First-principles data

We ran r²SCAN on tetragonal MgAs₄ (P4₁2₁2) and found that its r²SCAN bandgap excluding SOC is 1.15 eV. We ran r²SCAN on monoclinic YTiNbO₆ (P2₁/c) and found that its r²SCAN bandgap excluding SOC is 3.77 eV. We ran r²SCAN on CsBiP2S6 (P21) and found that its r²SCAN bandgap excluding SOC is 2.69 eV. We ran r²SCAN on monoclinic Pb₂ThF₈ (C2/m) and found that its r²SCAN bandgap excluding SOC is 5.65 eV. We ran r²SCAN on monoclinic niobium oxide dibromide (C2) and found that its r²SCAN bandgap excluding SOC is 1.07 eV. We ran r²SCAN on triclinic PbC₄NH₅S₂ (P-1) and found that its r²SCAN bandgap excluding SOC is 2.40 eV. When monoclinic Ac₂WN₄ (C2/m) is calculated with r²SCAN, the r²SCAN bandgap excluding SOC is 2.09 eV. When tetragonal Zr₂Pt₂AlBi (I-42d) is calculated with r²SCAN, the r²SCAN bandgap excluding SOC is 1.10 eV. We ran r²SCAN on NaTl5I6 (C2/m) and found that its r²SCAN bandgap excluding SOC is 2.60 eV. When monoclinic LiSi₂As₃ (Cc) is calculated with r²SCAN, the r²SCAN bandgap excluding SOC is 0.90 eV. We ran r²SCAN on Ca3(SeO3)2Cl2 (C2) and found that its r²SCAN bandgap excluding SOC is 4.50 eV. We ran r²SCAN on monoclinic ZnTi(BO₃)₂ (P2₁/c) and found that its r²SCAN bandgap excluding SOC is 3.02 eV. When triclinic CaGe₂O₅ is calculated with r²SCAN, the r²SCAN bandgap excluding SOC is 3.47 eV. We ran r²SCAN on tetragonal Rb₂AsOF₅ (I4mm) and found that its r²SCAN bandgap excluding SOC is 4.24 eV. When triclinic (C₆H₁₀N₂)(ClO₄)₂ (P-1) is calculated with r²SCAN, the r²SCAN bandgap excluding SOC is 4.87 eV. We ran r²SCAN on triclinic Y₃AgO₆ (P-1) and found that its r²SCAN bandgap excluding SOC is 1.43 eV. When monoclinic C₃₄H₂₀ (C2) is calculated with r²SCAN, the r²SCAN bandgap excluding SOC is 2.30 eV. When monoclinic CaZn(TeO₃)₂ (C2/c) is calculated with r²SCAN, the r²SCAN bandgap excluding SOC is 3.55 eV. We ran r²SCAN on orthorhombic AcMg₂VN₄ (Pmn2₁) and found that its r²SCAN bandgap excluding SOC is 2.72 eV. We ran r²SCAN on triclinic Sr₂NpO₅(OH) (P1) and found that its r²SCAN bandgap excluding SOC is 1.45 eV. We ran r²SCAN on C9H10ClCuNO3P (P-1) and found that its r²SCAN bandgap excluding SOC is 2.49 eV. We ran r²SCAN on cubic BaCaAuSb (F-43m) and found that its r²SCAN bandgap excluding SOC is 0.76 eV. We ran r²SCAN on Si (I-43m) and found that its r²SCAN bandgap excluding SOC is 1.50 eV. In the lab, Si (phase not stated) shows a band gap of 1.12 eV (near room temperature). When monoclinic ZrSnSi₂O₇ (C2) is calculated with r²SCAN, the r²SCAN bandgap excluding SOC is 3.49 eV.